First-principles data

Formula; Space group; System; Method; Remark; Result
BaMg5As4; P-3m1, no. 164; Ba-site K; HSE06; -; "acceptor ionization energy (-/0) 0.01 eV; transition level ε(-/0) measured down from the CBM 1.37 eV"
Ba(OH)Br (barium hydroxybromide); Pnma, no. 62; vacant Br site; DD-RSH-CAM; -; "transition level ε(0/+) measured from the VBM 5.77 eV; donor ionization energy (0/+) 1.77 eV; acceptor ionization energy (-/0) 6.62 eV; transition level ε(-/0) measured down from the CBM 0.92 eV"
Tb3WO6(BO3); P63, no. 173; B-site Be; HSE06; 4f levels left out; "transition level ε(0/+) measured from the VBM 0.86 eV; donor ionization energy (0/+) 4.00 eV; acceptor ionization energy (-/0) 0.86 eV; transition level ε(-/0) measured down from the CBM 4.00 eV"
cubic yttrium oxide; Ia-3, no. 206; H interstitial defect paired with a vacant Y site; r2SCAN; "the host may rearrange around v_Y–H_i(+2); the host may rearrange around v_Y–H_i(+1)"; transition level ε(+/2+) measured from the VBM 0.01 eV